Calculated properties

According to HSE, IrPt$_{4}$Sc$_{5}$ (P4/mmm) (remark: doubtful: it includes the strain energy of another functional's geometry) has a formation energy of -1.35 eV/atom. According to GGA-PBEsol, GeNiPd (P$\bar{6}$2m) has a formation energy of -0.37 eV/atom. At the MACE-MPA-0 (machine-learned potential) level, ordered Mg$_{0.5}$Hg$_{0.5}$Se (Cm) shows a formation energy of -0.72 eV/atom. According to r²SCAN, ordered BeSnP$_{0.5}$As$_{1.5}$ (C2) has a formation energy of -0.27 eV/atom. At the HSE level, ordered Ba$_{2}$Hf$_{0.5}$Zr$_{0.5}$O$_{4}$ (Cmmm) shows a formation energy of -3.28 eV/atom. At the r²SCAN level, ordered ZrRhIn$_{0.25}$Ga$_{0.75}$ (Imm2) shows a formation energy of -0.73 eV/atom. According to GGA-PBEsol, In3Ga5As7Sb (Pm) has a formation energy of -0.21 eV/atom. According to TM, Hf$_{2}$MoN$_{6}$Nb$_{3}$ (Amm2) (remark: doubtful: it includes the strain energy of another functional's geometry) has a formation energy of -1.28 eV/atom. According to MS-B86bl, MgPtRhSc (P$\bar{4}$2m) (remark: doubtful: it includes the strain energy of another functional's geometry) has a formation energy of -0.93 eV/atom. According to SevenNet-l3i5 (machine-learned potential), AuBaNiSn$_{2}$ (P4/nmm) has a formation energy of -0.52 eV/atom. According to PET-OMat-S+D3(BJ) (machine-learned potential), SiSe2 (P21/c) has a formation energy of -0.39 eV/atom. As measured, SiSe2 (phase not stated) has a formation enthalpy of -177.6 kJ/mol (single crystal, 298.15 K, fluorine combustion calorimetry). At the DFT-LDA level, Fe$_{4}$NiPt (Pmmm) (remark: doubtful: it includes the strain energy of another functional's geometry) shows a formation energy of 0.04 eV/atom. At the PET-MAD-S 1.6 (machine-learned potential) level, a two-dimensional crystal of SiTe (P$\bar{3}$m1) (1 ML) (remark: doubtful: it includes the strain energy of another functional's geometry) shows a formation energy of 0.05 eV/atom. At the HSE level, CoSiTa$_{4}$ (P4/mcc) (remark: doubtful: it includes the strain energy of another functional's geometry) shows a formation energy of -0.38 eV/atom. At the PET-MAD-S 1.6 (machine-learned potential) level, GePdPt (I$\bar{4}$m2) shows a formation energy of -0.47 eV/atom. At the GGA-PBEsol level, Ge$_{2}$Zr$_{3}$ (P4/mbm) shows a formation energy of -0.91 eV/atom. According to GGA-PBEsol, ordered ZnAs$_{1.25}$P$_{0.75}$ (P1) has a formation energy of -0.13 eV/atom. At the r²SCAN level, GdPdSb (P6$_{3}$mc) shows a formation energy of -1.16 eV/atom. At the TM level, ordered PbSr$_{0.5}$Ca$_{0.5}$Te$_{2}$ (P2/m) shows a formation energy of -1.05 eV/atom. At the SevenNet-l3i5 (machine-learned potential) level, Se$_{2}$Zr (P$\bar{6}$m2) (remark: doubtful: it includes the strain energy of another functional's geometry) shows a formation energy of -1.28 eV/atom. According to LAK, Al$_{2}$MoO$_{6}$ (P4$_{2}$/mnm) (remark: doubtful: it includes the strain energy of another functional's geometry) has a formation energy of -2.77 eV/atom. At the r²SCAN level, Mo$_{4}$Ti (R$\bar{3}$m) shows a formation energy of -0.14 eV/atom. At the r²SCAN level, N$_{3}$WY (Ama2) shows a formation energy of -1.20 eV/atom. At the GGA-PBEsol level, ordered CaZn$_{0.5}$Cd$_{0.5}$As$_{0.75}$P$_{0.25}$ (Pm) shows a formation energy of -0.72 eV/atom. At the r²SCAN level, AgLa$_{2}$Si$_{2}$ (C2/m) (remark: doubtful: it includes the strain energy of another functional's geometry) shows a formation energy of -0.66 eV/atom. At the r2SCAN+SOC level, C$_{7}$Nb$_{3}$Ta$_{2}$V$_{2}$ (R3m) (remark: doubtful: it includes the strain energy of another functional's geometry) shows a formation energy of -0.64 eV/atom. According to vdW-DF, Ag$_{4}$Lu (I4/m) (remark: doubtful: it includes the strain energy of another functional's geometry) has a formation energy of -0.15 eV/atom. At the r2SCAN+rVV10 level, Pb$_{6}$S$_{2}$SeTe$_{3}$ (Pmmm) shows a formation energy of -0.57 eV/atom. At the DFT-LDA level, Co$_{3}$Ga$_{4}$ (R$\bar{3}$m) (remark: doubtful: it includes the strain energy of another functional's geometry) shows a formation energy of -0.37 eV/atom. According to GGA-PBEsol, FeIr$_{8}$MnTa$_{6}$ (Immm) has a formation energy of -0.54 eV/atom. According to PET-OMat-S (machine-learned potential), YNpSb2 (P4/mmm) has a formation energy of -0.70 eV/atom. According to TPSS, Al$_{14}$CaCdSr$_{4}$ (I$\bar{4}$2m) (remark: doubtful: it includes the strain energy of another functional's geometry) has a formation energy of -0.15 eV/atom.